Computed values

HfSe$_{5}$ (Cmcm, orthorhombic), orbitals: Hf Se
functional: r2SCAN+D4
IP of the freestanding monolayer: 5.11 eV
vacuum-level shift from one side of a freestanding layer to the other: 0.00 eV
computed bulk-to-monolayer band-gap widening: 0.00 eV
2D magnetization M$_{2D}$ of a freestanding layer: 0 μB per nm²
exfoliation energy normalised by in-plane area: 13.8 meV Å⁻²

CdI2-type NiTe$_{2}$
functional: r2SCAN+rVV10
IP of the freestanding monolayer: 4.60 eV
vacuum-level shift from one side of a freestanding layer to the other: 0.00 eV
computed bulk-to-monolayer band-gap widening: 0.00 eV
2D magnetization M$_{2D}$ of a freestanding layer: 0 μB per nm²
exfoliation energy normalised by in-plane area: 36.0 meV Å⁻²

LaS$_{3}$ (Cmcm, orthorhombic)
functional: r2SCAN+D4
IP of the freestanding monolayer: 6.54 eV
vacuum-level shift from one side of a freestanding layer to the other: 0.00 eV
computed bulk-to-monolayer band-gap widening: 0.00 eV
2D magnetization M$_{2D}$ of a freestanding layer: 0 μB per nm²
exfoliation energy normalised by in-plane area: 18.2 meV Å⁻²

InSbSe (C2/m, monoclinic)
functional: r2SCAN+rVV10
IP of the freestanding monolayer: 5.173 eV
vacuum-level shift from one side of a freestanding layer to the other: 0.00 eV
computed bulk-to-monolayer band-gap widening: 0.00 eV
2D magnetization M$_{2D}$ of a freestanding layer: 0 μB per nm²
exfoliation energy normalised by in-plane area: 18.7 meV Å⁻²

1T-VSe2 (P-3m1)
functional: r2SCAN+rVV10
IP of the freestanding monolayer: 5.32 eV
vacuum-level shift from one side of a freestanding layer to the other: 0.00 eV
computed bulk-to-monolayer band-gap widening: 0.00 eV
2D magnetization M$_{2D}$ of a freestanding layer: 10.7 μB per nm²
exfoliation energy normalised by in-plane area: 22.9 meV Å⁻²

Gd$_{2}$PI$_{2}$ (P$\bar{3}$m1, trigonal), orbitals: Gd I P
functional: r2SCAN+rVV10
IP of the freestanding monolayer: 4.11 eV
vacuum-level shift from one side of a freestanding layer to the other: 0.00 eV
computed bulk-to-monolayer band-gap widening: 0.00 eV
2D magnetization M$_{2D}$ of a freestanding layer: 0 μB per nm²
exfoliation energy normalised by in-plane area: 14.9 meV Å⁻²

Sr$_{2}$ZrN$_{2}$ (P$\bar{3}$m1, trigonal)
functional: r2SCAN+rVV10
IP of the freestanding monolayer: 3.82 eV
vacuum-level shift from one side of a freestanding layer to the other: 0.00 eV
computed bulk-to-monolayer band-gap widening: 0.00 eV
2D magnetization M$_{2D}$ of a freestanding layer: 0 μB per nm²
exfoliation energy normalised by in-plane area: 84.0 meV Å⁻²

ZnIn2S4 (P63mc)
functional: r2SCAN+rVV10
IP of the freestanding monolayer: 5.34 eV
vacuum-level shift from one side of a freestanding layer to the other: 2.68 eV
computed bulk-to-monolayer band-gap widening: -0.54 eV
2D magnetization M$_{2D}$ of a freestanding layer: 0 μB per nm²
exfoliation energy normalised by in-plane area: 34.8 meV Å⁻²

PdCrTe$_{4}$ (P2/m, monoclinic), orbitals: Cr Pd Te
functional: r2SCAN+rVV10
IP of the freestanding monolayer: 5.22 eV
vacuum-level shift from one side of a freestanding layer to the other: 0.00 eV
computed bulk-to-monolayer band-gap widening: 0.00 eV
2D magnetization M$_{2D}$ of a freestanding layer: 0 μB per nm²
exfoliation energy normalised by in-plane area: 29.9 meV Å⁻²

CrNbSe$_{4}$S (P2$_{1}$/m, monoclinic)
functional: r2SCAN+rVV10
IP of the freestanding monolayer: 5.00 eV
vacuum-level shift from one side of a freestanding layer to the other: 0.00 eV
computed bulk-to-monolayer band-gap widening: 0.00 eV
2D magnetization M$_{2D}$ of a freestanding layer: 16.1 μB per nm²
exfoliation energy normalised by in-plane area: 26.0 meV Å⁻²

ScCl (R$\bar{3}$m, rhombohedral)
functional: rev-vdW-DF2
IP of the freestanding monolayer: 4.59 eV
vacuum-level shift from one side of a freestanding layer to the other: 0.00 eV
computed bulk-to-monolayer band-gap widening: 0.00 eV
2D magnetization M$_{2D}$ of a freestanding layer: 14.5 μB per nm²
exfoliation energy normalised by in-plane area: 15.4 meV Å⁻²